| compound | case | functional | remark | segregation energy from the same sort of site in bulk NiSi (negative if bound) (most stable site) [eV] |
|---|---|---|---|---|
| Si_Ni substitutional defect at the (110) twin boundary of MnP-type NiSi | solute coverage 1.47 atoms/nm² | r²SCAN | not checked against measurements | -0.44 |